Calculated properties

ordered Ir2Si0.5Ge0.5 [Pmn21, #31] by HSE06 hybrid DFT → theoretical band gap 0.00 eV
CrSn4C5 [P3m1, #156] by DFT (PBEsol) → total magnetic moment per atom 0.20 μB per atom
NbTaGe [I4/mmm] by SCAN+rVV10 (remark: doubtful: it includes the strain energy of another functional's geometry) → ΔE_f -0.41 eV/atom
B82 Ni2In by WC → near-Fermi-level density of states (DOS, window half-width ≈ 0.2 eV) 0.682 states/eV per atom
IrIn2 [Fm-3m, #225] by DFT (PBEsol) → frequency of the lowest Γ-point optical mode (negative values denote imaginary frequencies) 148.5 cm⁻¹
MgTaCoAu [P4mm, #99], using the MgTaPtAu cell parameters by DFT (PBEsol) → theoretical band gap 0.00 eV
Ca2CoOsO6 [I4/m, #87] by AM05 (remark: doubtful: it includes the strain energy of another functional's geometry) → ΔE_f -1.75 eV/atom
KBe2F5 [C2, #5], under uniaxial strain of -1% in the [001] direction by PET-OMAD-S+D3(BJ) (machine-learned potential) → atomic volume 12.6 Å3/atom
MgIrSn2 [Cmcm] by PET-OMat-S (machine-learned potential) → atomic volume 20.9 Å3/atom
Ti5Ta4Ir [P4/mmm, #123] by MACE-MPA-0 (machine-learned potential) → Voigt–Reuss–Hill shear modulus 28.01 GPa, VRH-averaged elastic modulus E 79.00 GPa, elastic tensor component C11 174.2 GPa, elastic tensor component C12 154.4 GPa, elastic tensor component C13 126.1 GPa, elastic tensor component C33 169.1 GPa
Mn3Si4 [I4/mmm, #139], in the ferromagnetic phase by DFT-LDA → total magnetic moment per atom 0.00 μB per atom
BaCu3O4 [Cmmm], +1.5% uniaxial strain along [001] by MACE-MPA-0 (machine-learned potential) → energy relative to the unstrained structure 0.695 meV/atom, σ (uniaxial, tension positive) 0.942 GPa
Ga3Al4As4Sb3 [R3m, #160] by SG4 → theoretical band gap 0.39 eV
Cu6SnMoS8 [F-43m], at 6 GPa by HSE06 hybrid DFT → average electron effective mass 2.18 m_0
La2Ni4AlSi3 [P-4m2, #115] by r2SCAN meta-GGA → atomic volume 16.3 Å3/atom
Nb10V [C2/m, #12] by GFN1-xTB (tight binding) → atomic volume 18.1 Å3/atom